{"compound": "H interstitial in amorphous In-Ga-Zn-O (In:Ga:Zn = 1:1:4)", "system": "sample #3 (156 atoms), Fermi level at the CBM, relative to ½H₂", "method": "HSE06 (relaxed in HSE06)", "remark": "a learned potential made the glass; not checked against measurements", "energy of formation at the most favourable site as a hydroxyl group with two neighbouring trapped electrons (charge -1) [eV]": 0.41}
{"compound": "Pd(111) (clean surface)", "system": "ordered monolayer of the phosphonic acid C12H27O3P (R-PO(OH)2 → RPO3H* + ½ H2, R = dodecyl), surface density 5.09 molecules per nm², 1 in each cell", "method": "optB88-vdW on rev-vdW-DF2 geometries", "remark": "not checked against measurements; r2SCAN+rVV10's magnetism here may be an artefact", "energy change per molecule on reaction of the gas with the uncoated surface (negative if energy is released) [eV]": -2.28}
{"compound": "wurtzite ZnO", "space_group": "P63mc", "system": "F on O's site next to Na on Zn's site, charge 0, Cs symmetry", "method": "DFT-r2SCAN", "interatomic distance d_Na–O from the defect Na, averaged over 3 adjacent O atoms [Å]": 2.172, "interatomic distance d_F–Zn from the defect F, averaged over 3 adjacent Zn atoms [Å]": 2.111, "net spin magnetic moment [μ_B]": 0}
{"compound": "amorphous In-Ga-Zn-O (In:Ga:Zn = 3:2:1)", "system": "O atom (bonded to 3 In and 1 Ga; 3.19 Å from the defect) at interstitial H (charge -1; as a hydroxyl; nearest metals Ga at 2.4 Å, In at 2.7 Å, Ga at 2.8 Å, Ga at 3.0 Å and Ga at 3.0 Å)", "method": "DFT-r2SCAN", "remark": "such values missed their lab check; a learned potential made the glass; metals trap two of the electrons, and in HSE06 such forms are almost never as stable as charge +1", "NQCC C_Q for ¹⁷O [MHz]": 1.14, "asymmetry parameter η of the electric field gradient tensor": 0.88}
{"compound": "cubic RhAl", "space_group": "Pm-3m, no. 221", "system": "Sᵢ defect, lowest-energy site, S coordinated by 2 Al and 4 Rh", "method": "DFT-r2SCAN", "QTAIM atomic charge q(S) [e]": -1.28, "S Bader volume [Å³]": 15.0}
{"compound": "Si on Al's site near the interface of amorphous Al2O3 on amorphous InGaZnO4", "system": "0.5 Å into the amorphous Al2O3 from interface 2, at a site bonded to 4 O, Fermi level at the VBM of amorphous InGaZnO4, against Si and fcc Al", "method": "DFT-r2SCAN", "remark": "one site in one model; not checked against measurements", "E_form(q = +1) [eV]": -1.22}
{"compound": "intermediate in the aqueous cleavage of the Si-B bond of SiH2(OH)-BH3⁻ (a cluster model of boron-doped silicon) by HF with H3O⁺", "system": "3 further explicit waters, etchant at 1 mol/L, its parts already together, direct path with no adduct; at this point: with the bond whole", "method": "ωB97M-V/SMD//B3LYP-D4", "WBI of the Si–B bond to the leaving group": 0.36, "IAO partial charge of the central Si [e]": 1.24, "IAO charge on the leaving B [e]": -0.36}
{"compound": "SiH₃ on CO-covered, Si-terminated Mo₃Si(110) (CO coverage 3.0 nm⁻²)", "system": "cell cross-section 1.35 nm^2", "method": "RPBE//rev-vdW-DF2", "remark": "the same calculation in rev-vdW-DF2 missed its lab check on clean surfaces", "energy of formation from SiH₄(g) and H₂(g) [eV]": -0.68, "ΔΔE_ads vs. clean surface (positive = weaker binding) [eV]": 0.00}
{"compound": "aqueous cleavage of the Si-O bond of Si(CH₂CH₂CF₃)(CH₃)₂-OSiH₃ (a cluster model of a silylated oxide or low-k film) by water (helped by H₃PO₄)", "system": "direct reaction in 1 M etchant without forming an adduct, 3 extra explicit solvent waters", "method": "r2SCAN-D4/SMD//B3LYP-D4", "remark": "this method missed its lab check", "ΔG of the reactant complex vs. separated reactants (25 °C) [kJ mol⁻¹]": 20.3, "activation free energy with respect to the isolated reactants at 25 °C (Si–O scission with new Si–O bond formation and 2 H transfers) [kJ mol⁻¹]": 104.8, "product-complex free energy at 25 °C, referenced to the free reactants [kJ mol⁻¹]": 27.4}
{"compound": "gaseous Pt(CO)3(SMe2)", "system": "name: tricarbonyl(dimethyl sulfide)platinum", "method": "ωB97M-V//ωB97X-D3(BJ)", "C 2p component of the MO hosting the attached electron after dissociation of the anion [%]": 62, "O 2p component of the MO hosting the attached electron after dissociation of the anion [%]": 23, "proportion of the fragmented anion's extra-electron orbital not accounted for by shells occupied in the isolated atoms [%]": 14, "r_rms of the excess-electron orbital (fragmented anion) [Å]": 2.4}
{"compound": "tetragonal InAlP₂", "space_group": "P-4m2, no. 115", "system": "Se_P defect", "measured": "Al0.5In0.5P (alloy, F-43m): defect level below the conduction band 72 meV, or 0.072 eV (for Se, donor)", "method": "DD-RSH-CAM + a hydrogenic model with r2SCAN's band mass", "remark": "this method missed its lab check", "transition level ε(+1/0) measured from the VBM [eV]": 2.33, "transition level ε(+1/0) measured down from the CBM [eV]": 0.05}
{"compound": "splitting of SiH₃CH₃* into CH₃* and SiH₃* on the silicon-terminated (111) face of CoSi₂ already carrying 5.4 adsorbed cobalt atoms per square nanometer", "system": "cell cross-section 1.12 nm^2", "method": "harmonic transition-state theory on optB88-vdW//rev-vdW-DF2", "remark": "the same calculation in rev-vdW-DF2 missed its lab check on clean surfaces' barriers; only an estimate, as no saddle converged", "log10 of the reaction probability per gas-surface collision at 300 °C": 0.0}